DFT results

TaN (P-6m2), WC-type structure, in biaxial tension in (11-20), equal strains in the plane, free along its normal
functional: r2SCAN
relative volume change at 12% biaxial strain: 20.1 %
relative volume change at 14% biaxial strain: 23.7 %
relative volume change at 16% biaxial strain: 26.6 %

product complex for the gas-phase protonolysis reaction IrCl3 + HI → IrCl2I + HCl, triplet state
functional: ωB97M-V//ωB97X-D3(BJ)
remark: not checked against measurements; strong spin-orbit coupling is left out
H_rel (298 K, separated reactants as zero): -104.3 kJ mol⁻¹

sinoite (disilicon dinitride oxide), substitutional Zn impurity at the Si site, charge +1, spin 3/2, about C1 symmetry, nucleus: Si with 1 O at 1.61 Å and 3 N at 1.70 to 1.75 Å, 3.36 Å from the atom with the most spin, mean of 3 alike
functional: HSE06
remark: not fully relaxed
N↑ − N↓ in the atom's Voronoi cell: 0.000 electrons
N_s↑ − N_s↓ in the atom's PAW sphere: -0.003 electrons
p-orbital spin population in the atom's PAW sphere: -0.008 electrons
d-orbital spin population in the atom's PAW sphere: 0.004 electrons

hydrogenated amorphous silicon carbonitride (SiCN:H) with 39% H (modelled as Si36N22C28H54), reaction Si-C + H2 → Si-H + H-C of one molecule with one Si-C bond, at one 1.92 Å bond picked as typical, with the attacked Si bonded to 2 N and 2 C, and the leaving C to 4 Si at angles of 98°, 106° and 108° to the bond, in the product
functional: r²SCAN+rVV10
remark: the glass is a bond-switching model
Bader effective charge of the Si being attacked: 2.91 e
Bader charge on the leaving C atom: -2.04 e
atoms-in-molecules (AIM) net charge of the molecule's attacking hydrogen: -0.68 e
Bader charge of the transferred hydrogen: 0.03 e

an intermediate of the gas-phase ligand exchange Ir(acac)(CO)2 + SiH2I2 → IrI(CO)2 + SiH2IOC(CH3)(CHC(CH3)(O)), singlet, with both the old and the new bonds; acac: acetylacetonate
functional: ωB97M-V//ωB97X-D3(BJ)
remark: not checked against measurements
H_rel (298 K, separated reactants as zero): 60.3 kJ mol⁻¹

Fe_W–H_ad complex in free-standing monolayer 2H-WSe2
functional: HSE06
remark: the same atoms are lower as another defect; such values missed their lab check
(-1/-2) thermodynamic transition level above the valence band edge: 2.19 eV
(-1/-2) thermodynamic transition level below the conduction band edge: -0.11 eV
(-1/-2) charge transition level relative to the vacuum level: -3.29 eV

m-phase HfO2(010) film between TiN(001) contacts with 3.7 added oxygen atoms per square nanometer, Ti atom (bonded to 1 H at 1.92 Å and 5 N at 1.99 to 2.16 Å; bonded to the added H; 2.1 Å into the electrode from the electrode's outer plane) at interstitial H (2.7 Å into the electrode from the electrode's outer plane) in a stack
functional: PBEsol ΔSCF on r²SCAN geometries
remark: atoms' shifts narrowly missed their lab check; one small model of the interface
Ti 2p core-level shift relative to the same atom in the defect-free structure: -0.19 eV
Ti 2p core-level shift in the initial-state approximation, with respect to the same atom in the absence of the defect: -0.19 eV
final-state contribution to the Ti 2p core-level shift relative to the same atom without the defect: 0.00 eV

YGe3 (Cmcm, #63), structure optimized with r2SCAN, axes chosen so that b > a > c
functional: PBEsol
specific Sharvin conductance, (001) plane: 0.578 ×10¹⁵ S/m²
specific Sharvin conductance, (100) plane: 0.545 ×10¹⁵ S/m²
specific Sharvin conductance, (010) plane: 0.246 ×10¹⁵ S/m²
specific Sharvin conductance, (110) plane: 0.540 ×10¹⁵ S/m²
specific Sharvin conductance, (101) plane: 0.534 ×10¹⁵ S/m²
specific Sharvin conductance, (011) plane: 0.571 ×10¹⁵ S/m²

CH3C(CH)CH* → CH3CCH* + CH* on Si-terminated Mo3Si(110)
functional: harmonic transition-state theory on rev-vdW-DF2
remark: this method missed its lab check on barriers
log10 k_f(200 °C) in s⁻¹: 1.6
log10 k_f(300 °C) in s⁻¹: 3.5
log10 k_f(400 °C) in s⁻¹: 4.8
log10(k_rev/s⁻¹) at 300 °C, per site at unit coverages: 9.1

bare Si(100), with buckled dimers (p(2×2)) versus amorphous Si2N2O with 1.7 NH2, 3.4 OH and 3.4 NH per nm², initial uptake of SiH3Cl with no inhibitor, under 10 Pa of precursor
functional: transition-state theory on r²SCAN+rVV10 (no better than guessing on published processes)
remark: this method missed its lab check on sticking probabilities; first steps on ideal surfaces, not a film's selectivity; one patch of a glass that a learned potential made; the slab has a lower form; this approach missed its lab check on selectivity
log10 R_uptake(bare Si) − log10 R_uptake(Si2N2O) at 400 °C: 4.5
log10 R_uptake(bare Si) − log10 R_uptake(Si2N2O) at 500 °C: 3.9
log10 R_uptake(bare Si) − log10 R_uptake(Si2N2O) at 600 °C: 3.1

gadolinium-doped wurtzite Al0.75Sc0.25N (8.33% of cation sites), zero stress, one Al32Sc12Gd4N48 special quasirandom structure (SQS)
functional: LDA
remark: not checked against measurements
unit-cell edge length a: 3.266 Å
unit-cell edge c: 4.984 Å

dimer-reconstructed Si(100)-(2×1) surface with each dimer atom capped by one Cl, etch step (*Si)2(*SiCl)Si• + CH3Cl(g) → (*Si)2(*SiCl)SiCl + CH3(g) (the dangling bond taking Cl from CH3Cl), periodic surface cell, 1.18 nm² in area
functional: transition-state theory on HSE06-D3(BJ)//r²SCAN+rVV10 with a CCSD(T) cluster correction
remark: this method missed its lab check on barriers; semilocal DFT tends to lower or remove radicals' barriers
log10 of the rate of passing over the activation barrier in s⁻¹ per available site, gas reactant at 1 Torr, 25 °C: -1.6
log10 of the rate of passing over the activation barrier in s⁻¹ per available site, gas reactant at 1 Torr, 250 °C: 0.3
log10 of the rate of passing over the activation barrier in s⁻¹ per available site, gas reactant at 1 Torr, 600 °C: 1.6
lg(k/s⁻¹) at 25 °C, reactant already adsorbed: 4.5
lg(k/s⁻¹) at 250 °C, reactant already adsorbed: 7.8
lg(k/s⁻¹) at 600 °C, reactant already adsorbed: 9.7

substitutional indium impurity on a host site 2.2 Å below the stepped (211) face of rhodium
functional: rev-vdW-DF2
remark: this method missed its lab check on pure metals
substitutional incorporation energy (In source: gaseous InH3 minus 3/2 H2, Rh sink: crystalline Rh): -2.51 eV
energy of segregation from the corresponding site 4.5 Å deep to this site (negative if favorable): -0.37 eV

WN (Pm-3m), F trapped at a vacancy of N, F next to 4 W and 8 N
functional: r2SCAN
partial charge on fluorine from Bader analysis: -0.80 e
Bader atomic volume of fluorine: 9.6 Å^3

Al2Ti (Cmmm, #65), N at an interstitial site, a < b setting
functional: RPBE
remark: not checked against measurements
relative formation energy of N (most stable site = 0) under extreme Al-rich conditions, at which a native defect forms at no energy cost: 0.00 eV
relative formation energy of N (most stable site = 0) under extreme Ti-rich conditions, at which a native defect forms at no energy cost: 0.00 eV
formation energy relative to the most stable N site, at the midpoint of the chemical potential range: 0.00 eV

clean Ru(0001), bis(cyclopentadienyl)dimethylhafnium adsorbed, 1.01 nm² of surface per supercell
functional: transition-state theory on r²SCAN+rVV10
Arrhenius activation energy for molecular desorption (250 °C): 1.95 eV
log10(A_des / s⁻¹) for molecular desorption at 250 °C: 17.9
decadic logarithm of the molecular desorption rate constant in s⁻¹ at 150 °C: -5.3
decadic logarithm of the molecular desorption rate constant in s⁻¹ at 250 °C: -0.9
decadic logarithm of the molecular desorption rate constant in s⁻¹ at 350 °C: 2.1
decadic logarithm of the molecular desorption rate constant in s⁻¹ at 450 °C: 4.2

the aqueous cleavage of the Si-O bond of Si(OH)3-OSiH3 (a cluster model of SiO2) by water (helped by NH3), 3 further explicit waters, etchant at 1 mol/L, associative path
functional: ωB97M-V/C-PCM//B3LYP-D4
remark: this method missed its lab check; the change with temperature is unreliable
decadic logarithm of the Eyring–Polanyi rate per bond in s⁻¹ at 80 °C with etchant at 1 mol dm⁻³: 1.0

reaction Rh(CO)3(NO)(g) + e⁻ → Rh(CO)3⁻(g) + NO(g)
functional: ωB97M-V//ωB97X-D3(BJ)
remark: not checked against measurements
thermochemical threshold at 0 K: -1.02 eV

the transition state in the aqueous cleavage of the Hf-O bond of Hf(OH)3-OZr(OH)3 (a cluster model of doped or mixed HfO2) by OH⁻, 3 further explicit waters, etchant at 1 mol/L, hydrolysis; at this point: Hf-O breaks
functional: B3LYP-D4/C-PCM
Hf–O(leaving group) distance: 3.328 Å
magnitude of the imaginary vibrational frequency: 54 1/cm

monoclinic HfO2 (P21/c), interstitial B, charge 0, spin 1/2, about C1 symmetry, nucleus: Hf with 7 O at 2.04 to 2.24 Å, 3.22 Å from the atom with the most spin
functional: r²SCAN on HSE06 geometries
remark: hardly checked against measurements for such a metal; this charge is never the stable one; the orbital term is left out, and may be large; the isotropic part lacks core polarization
isotropic component of the ¹⁷⁷Hf hyperfine tensor: 21.0 MHz
¹⁷⁷Hf anisotropic hyperfine parameter b (A∥ = a + 2b): 0.97 MHz

low-density amorphous InGaZnO4 (5.24 g/cm³), O atom (neighbours Ga at 1.84 Å (which has 4 O), Zn at 1.91 Å (4 O), Zn at 2.01 Å (3 O); 3.02 Å from the defect) at interstitial H (charge -1; as H on metal; nearest metals Zn at 1.7 Å, Zn at 1.8 Å, Ga at 3.3 Å, In at 3.5 Å and In at 3.6 Å)
functional: LAK on r²SCAN geometries
remark: such values missed their lab check; a learned potential made the glass; usually not the lowest form at this charge; includes a lasting rearrangement of the glass
oxygen-17 quadrupolar coupling C_Q: 3.75 MHz
quadrupolar asymmetry parameter η_Q: 0.43

Mg substituting for Sc at the Σ5 (210)[001] symmetric tilt grain boundary in L12 Al3Sc, 2.68 solute atoms per nm²
functional: r²SCAN + Landauer transport
remark: this method missed its lab check on pure metals' clean boundaries; may not be converged
RA_doped − RA_clean: 0.67 fΩ m²
resistance-area product: 2.21 fΩ m²
R̄: 56.0 %
areal Landauer conductance: 0.2536 ×10¹⁵ S/m²

zircon (ZrSiO4), substitutional P impurity at the Zr site
functional: r2SCAN
d_NN(P–O) at q = -3: 1.81 Å
P displacement from the ideal lattice site, charge state -3: 0.50 Å

WC(11-25) twin GB (WC prototype)
functional: PBEsol
remark: not checked against measurements
grain-boundary energy, γ_GB: 3.976 J/m²

amorphous In-Ga-Zn oxide (In:Ga:Zn = 10:1:1), O atom (bonded to 3 In and 1 Zn; 3.58 Å from the defect) at interstitial H (charge +1; as a hydroxyl; nearest metals In at 2.5 Å, In at 2.6 Å, In at 2.7 Å, In at 2.9 Å and In at 3.1 Å)
functional: LAK on r²SCAN geometries
remark: such values missed their lab check; a learned potential made the glass; includes a lasting rearrangement of the glass
oxygen-17 quadrupolar coupling C_Q: -1.89 MHz

t-phase ZrO2 (P42/nmc) with 12.5% Nd (cation-site basis) and 3.12% compensating O vacancies (O-site basis), zero stress, one Zr28Nd4O62 special quasirandom structure (SQS)
functional: HSE06 on r²SCAN+rVV10 geometries
remark: not checked against measurements; 4f levels left out
calculated band-gap energy (counting any defect levels): 5.48 eV

an O vacancy near the interface of amorphous HfO2 on amorphous InGaZnO4, 0.8 Å into the amorphous HfO2 from interface 1, at a site bonded to 1 Ga + 2 Hf + 1 Zn
functional: HSE06
remark: one site in one model; a nearby site is lower; a lower state of another sort isn't counted; includes a wider rearrangement of the stack; not converged with the cell's size; a lower structure may be missing; this method missed its lab check
spacing of the (q/q−1) and (q+1/q) charge transition levels, U_eff = ε(q/q−1) − ε(q+1/q), at q = +1: -1.29 eV

ScSi (scandium monosilicide) (Cmcm, #63), hop of a host Sc atom into an adjacent Sc vacancy, 3.49 Å hop along (-0.5, -0.22, -0.5) in fractional coordinates
functional: LAK + a wind-force scattering model
remark: the same calculation in r2SCAN missed its lab check; its sign is often wrong in transition metals
wind effective valence times resistivity, K, with the current parallel to the atomic jump (negative sign for a wind force along the electron flow): -200 uOhm cm

Σ11 (113)[1-10] symmetric tilt grain boundary in rock-salt TiN
functional: RPBE
remark: not checked against measurements
grain-boundary energy, γ_GB: 2.146 J/m²

bare Cu(111), O atom (bonded to C and Hf, and to Cu of the surface; one of 2 alike) of intact adsorbed Hf(OMe)4, coverage 1.14 per nm²
functional: r²SCAN on r²SCAN+rVV10 geometries
ground-state Bader charge of O: -1.22 e
q_Bader(O) with the core hole (hole charge included): -0.75 e
adsorbate's uptake of Bader electrons in response to core ionisation (overstates the charge transfer): 0.45

gaseous Mo(iPrCp)2H2, name: dihydridobis(isopropylcyclopentadienyl)molybdenum
functional: ωB97M-V//ωB97X-D3(BJ)
contribution of molybdenum 4d atomic orbitals to the molecular orbital that loses an electron on vertical ionization: 80 %
contribution of carbon 2p atomic orbitals to the molecular orbital that loses an electron on vertical ionization: 18 %
RMS radius of the vertically ionized orbital: 1.6 Å

thermal ALD of Mo on Mo(110) from Mo(PhMe)2, then O2, then NH3, doses: 10 Pa for 2 s then 100 Pa for 10 s then 100 Pa for 10 s, with 5 s purges
functional: a mean-field microkinetic model on r²SCAN+rVV10//rev-vdW-DF2 (worse than guessing on published processes)
remark: this model missed its lab check; depends on steps whose barriers are unknown; the model has no sink for the precursor's carbon, so any that stays limits growth; saturation is unsure, as dense layers rebuild the surface; self-limited growth
net Mo deposition per ALD cycle at 400 °C: 1.1 atoms/nm²